Calculated properties

Formula; Symmetry; System; Theory; Result
Ba2CeCd2As4; No. 166; temperature: 600, bands: hse06, carriers: holes, doping: 19; AMSET without the carriers' screening of phonons (r2SCAN's bands fitted to HSE06's, with spin-orbit coupling); "Seebeck coefficient calculated with AMSET at 600 K and a hole concentration of 10¹⁹ cm⁻³ 297 uV/K; AMSET power factor S²σ at optimal hole doping at 600 K 4.8 μW/(cm K²); maximum p-type power factor along the best axis at 600 K from AMSET 6.8 μW/(cm K²); p-type power factor anisotropy at 600 K (AMSET, best-axis peak over worst-axis value at the same doping) 6.6; maximum p-type thermoelectric figure of merit at 600 K (assumed κ_L) 0.22"
AuAlSiTe4; No. 82; temperature: 600, bands: hse06, carriers: holes, doping: 19; AMSET without the carriers' screening of phonons (r2SCAN's bands fitted to HSE06's, with spin-orbit coupling); "Seebeck coefficient calculated with AMSET at 600 K and a hole concentration of 10¹⁹ cm⁻³ 286 uV/K; AMSET power factor S²σ at optimal hole doping at 600 K 14.6 μW/(cm K²); maximum p-type power factor along the best axis at 600 K from AMSET 15.4 μW/(cm K²); p-type power factor anisotropy at 600 K (AMSET, best-axis peak over worst-axis value at the same doping) 1.2; maximum p-type thermoelectric figure of merit at 600 K (assumed κ_L) 0.52"
HgCdTe2; No. 122; temperature: 600, bands: hse06, carriers: holes, doping: 19; AMSET without the carriers' screening of phonons (r2SCAN's bands fitted to HSE06's, with spin-orbit coupling); "Seebeck coefficient calculated with AMSET at 600 K and a hole concentration of 10¹⁹ cm⁻³ 362 uV/K; AMSET power factor S²σ at optimal hole doping at 600 K 12.4 μW/(cm K²); maximum p-type power factor along the best axis at 600 K from AMSET 12.4 μW/(cm K²); p-type power factor anisotropy at 600 K (AMSET, best-axis peak over worst-axis value at the same doping) 1.0; maximum p-type thermoelectric figure of merit at 600 K (assumed κ_L) 0.51"
Zn2AuAlTe4; No. 121; temperature: 600, bands: hse06, carriers: holes, doping: 19; AMSET without the carriers' screening of phonons (r2SCAN's bands fitted to HSE06's, with spin-orbit coupling); "Seebeck coefficient calculated with AMSET at 600 K and a hole concentration of 10¹⁹ cm⁻³ 368 uV/K; AMSET power factor S²σ at optimal hole doping at 600 K 15.7 μW/(cm K²); maximum p-type power factor along the best axis at 600 K from AMSET 15.8 μW/(cm K²); p-type power factor anisotropy at 600 K (AMSET, best-axis peak over worst-axis value at the same doping) 1.0; maximum p-type thermoelectric figure of merit at 600 K (assumed κ_L) 0.61"
BaTa2Se4; No. 57; temperature: 600, bands: hse06, carriers: holes, doping: 19; AMSET without the carriers' screening of phonons (r2SCAN's bands fitted to HSE06's, with spin-orbit coupling); "Seebeck coefficient calculated with AMSET at 600 K and a hole concentration of 10¹⁹ cm⁻³ 351 uV/K; AMSET power factor S²σ at optimal hole doping at 600 K 14.5 μW/(cm K²); maximum p-type power factor along the best axis at 600 K from AMSET 21.3 μW/(cm K²); p-type power factor anisotropy at 600 K (AMSET, best-axis peak over worst-axis value at the same doping) 4.0; maximum p-type thermoelectric figure of merit at 600 K (assumed κ_L) 0.67"
CdZnSb2; No. 14; temperature: 600, bands: hse06, carriers: holes, doping: 19; AMSET without the carriers' screening of phonons (r2SCAN's bands fitted to HSE06's, with spin-orbit coupling); "Seebeck coefficient calculated with AMSET at 600 K and a hole concentration of 10¹⁹ cm⁻³ 274 uV/K; AMSET power factor S²σ at optimal hole doping at 600 K 22.7 μW/(cm K²); maximum p-type power factor along the best axis at 600 K from AMSET 34.7 μW/(cm K²); p-type power factor anisotropy at 600 K (AMSET, best-axis peak over worst-axis value at the same doping) 2.7; maximum p-type thermoelectric figure of merit at 600 K (assumed κ_L) 0.79"
CsCu3O2; No. 164; temperature: 600, bands: hse06, carriers: holes, doping: 19; AMSET without the carriers' screening of phonons (r2SCAN's bands fitted to HSE06's, with spin-orbit coupling); "Seebeck coefficient calculated with AMSET at 600 K and a hole concentration of 10¹⁹ cm⁻³ 507 uV/K; AMSET power factor S²σ at optimal hole doping at 600 K 4.9 μW/(cm K²); maximum p-type power factor along the best axis at 600 K from AMSET 7.4 μW/(cm K²); p-type power factor anisotropy at 600 K (AMSET, best-axis peak over worst-axis value at the same doping) 798.3; maximum p-type thermoelectric figure of merit at 600 K (assumed κ_L) 0.24"
HgAsP; No. 20; temperature: 600, bands: hse06, carriers: holes, doping: 19; AMSET without the carriers' screening of phonons (r2SCAN's bands fitted to HSE06's, with spin-orbit coupling); "Seebeck coefficient calculated with AMSET at 600 K and a hole concentration of 10¹⁹ cm⁻³ 309 uV/K; AMSET power factor S²σ at optimal hole doping at 600 K 14.4 μW/(cm K²); maximum p-type power factor along the best axis at 600 K from AMSET 16.8 μW/(cm K²); p-type power factor anisotropy at 600 K (AMSET, best-axis peak over worst-axis value at the same doping) 1.4; maximum p-type thermoelectric figure of merit at 600 K (assumed κ_L) 0.49"
K4ZnBi2; No. 166; temperature: 600, bands: hse06, carriers: holes, doping: 19; AMSET without the carriers' screening of phonons (r2SCAN's bands fitted to HSE06's, with spin-orbit coupling); "Seebeck coefficient calculated with AMSET at 600 K and a hole concentration of 10¹⁹ cm⁻³ 415 uV/K; AMSET power factor S²σ at optimal hole doping at 600 K 1.8 μW/(cm K²); maximum p-type power factor along the best axis at 600 K from AMSET 2.6 μW/(cm K²); p-type power factor anisotropy at 600 K (AMSET, best-axis peak over worst-axis value at the same doping) 17.8; maximum p-type thermoelectric figure of merit at 600 K (assumed κ_L) 0.11"
Pb4AsP3; No. 2; -; AMSET without the carriers' screening of phonons (r2SCAN's bands fitted to HSE06's, with spin-orbit coupling); "Seebeck coefficient calculated with AMSET at 600 K and a hole concentration of 10¹⁹ cm⁻³ 439 uV/K; intrinsic hole–polar-phonon scattering rate at 600 K 28.2 per ps"
Cd2SbAs; No. 29; temperature: 600, bands: hse06, carriers: holes, doping: 19; AMSET without the carriers' screening of phonons (r2SCAN's bands fitted to HSE06's, with spin-orbit coupling); "Seebeck coefficient calculated with AMSET at 600 K and a hole concentration of 10¹⁹ cm⁻³ 314 uV/K; AMSET power factor S²σ at optimal hole doping at 600 K 21.0 μW/(cm K²); maximum p-type power factor along the best axis at 600 K from AMSET 27.6 μW/(cm K²); p-type power factor anisotropy at 600 K (AMSET, best-axis peak over worst-axis value at the same doping) 1.7; maximum p-type thermoelectric figure of merit at 600 K (assumed κ_L) 0.79"
CsRh5S8; No. 12; temperature: 600, bands: hse06, carriers: holes, doping: 19; AMSET without the carriers' screening of phonons (r2SCAN's bands fitted to HSE06's, with spin-orbit coupling); "Seebeck coefficient calculated with AMSET at 600 K and a hole concentration of 10¹⁹ cm⁻³ 514 uV/K; AMSET power factor S²σ at optimal hole doping at 600 K 18.8 μW/(cm K²); maximum p-type power factor along the best axis at 600 K from AMSET 30.3 μW/(cm K²); p-type power factor anisotropy at 600 K (AMSET, best-axis peak over worst-axis value at the same doping) 6.4; maximum p-type thermoelectric figure of merit at 600 K (assumed κ_L) 0.84"